DFT results

ωB97M-V//ωB97X-D3(BJ) gives the fragmentation pathway [SnF$_2$I]⁺ → SnFI + [F]⁺ (gas phase) (remark: not checked against measurements) a dissociation energy at 0 K of 11.44 eV.
ωB97M-V//ωB97X-D3(BJ) predicts that the gas-phase dissociation Hf(NEtMe)3⁺ (rearranged) → Hf(NEtMe)2⁺ (rearranged) + NEtMe (remark: not checked against measurements) has a dissociation energy at 0 K of 4.29 eV.
ωB97M-V//ωB97X-D3(BJ) predicts that the gas-phase dissociation nHexNH2⁺ → CH3CH2CH2CH2CH2CH2NH⁺ (rearranged) + H (parent molecule: hexylamine) (remark: not checked against measurements) has a dissociation energy at 0 K of 0.76 eV.
ωB97M-V//ωB97X-D3(BJ) gives the gas-phase dissociation SnMe2Br2⁺ → SnMe2Br + Br⁺ (remark: not checked against measurements) a dissociation energy at 0 K of 5.70 eV.
ωB97M-V//ωB97X-D3(BJ) predicts that cleavage of free RuFCl3⁺ into RuCl3 and F with the charge retained on the F fragment (remark: not checked against measurements) has a dissociation energy at 0 K of 10.57 eV.
ωB97M-V//ωB97X-D3(BJ) predicts that the gas-phase dissociation BuPO3H2⁺ (rearranged) → CH3CH2CH2CH2P(O)OH + OH⁺ (parent molecule: butylphosphonic acid) (remark: not checked against measurements) has a dissociation energy at 0 K of 9.56 eV.
ωB97M-V//ωB97X-D3(BJ) predicts that the gas-phase reaction CrO$_2$Cl⁻ → CrO$_2$⁻ + Cl (remark: not checked against measurements; the double hybrid and the other functionals disagree) has a dissociation energy at 0 K of 4.60 eV.
ωB97M-V//ωB97X-D3(BJ) predicts that the fragmentation pathway [AsO$_2$I]⁺ → AsOI + [O]⁺ (gas phase) (remark: not checked against measurements) has a dissociation energy at 0 K of 5.82 eV.
ωB97M-V//ωB97X-D3(BJ) predicts that the gas-phase dissociation AlMe2(acac)⁻ → AlMe2 + acac⁻ (acac: acetylacetonato) (remark: not checked against measurements) has a dissociation energy at 0 K of 3.92 eV.
ωB97M-V//ωB97X-D3(BJ) predicts that the gas-phase dissociation ZrCl(NMe2)⁺ → Zr(NMe2)⁺ (rearranged) + Cl (remark: not checked against measurements) has a dissociation energy at 0 K of 4.79 eV.
ωB97M-V//ωB97X-D3(BJ) predicts that the dissociation of SnCl$_2$(OH)⁻ into SnCl(OH) and Cl⁻ in the gas phase (remark: not checked against measurements) has a dissociation energy at 0 K of 2.01 eV.
ωB97M-V//ωB97X-D3(BJ) predicts that the gas-phase dissociation ZrF4(NHMe2)⁻ → ZrF3(NHMe2)⁻ + F (remark: not checked against measurements; the ion is at best metastable; a dipole-bound anion wouldn't show in this basis) has a dissociation energy at 0 K of 6.29 eV.
ωB97M-V//ωB97X-D3(BJ) gives the gas-phase dissociation SiH3(NSi2H6)⁺ → SiH3 + NSi2H6⁺ (rearranged) (remark: not checked against measurements) a dissociation energy at 0 K of 1.28 eV.
ωB97M-V//ωB97X-D3(BJ) gives the gas-phase dissociation 1,2,4,5-C6H2F4⁻ → C6HF4⁻ (SMILES Fc1[c]c(F)c(F)cc1F) + H (parent molecule: 1,2,4,5-tetrafluorobenzene) (remark: not checked against measurements; the ion is at best metastable) a dissociation energy at 0 K of 1.85 eV.
ωB97M-V//ωB97X-D3(BJ) predicts that the gas-phase dissociation MoCp2⁺ → MoCp⁺ + Cp (remark: not checked against measurements) has a dissociation energy at 0 K of 5.32 eV.
ωB97M-V//ωB97X-D3(BJ) predicts that the gas-phase dissociation Ta(tBu)Cl4⁺ → Ta(tBu)Cl3⁺ (rearranged) + Cl (remark: not checked against measurements) has a dissociation energy at 0 K of 1.99 eV.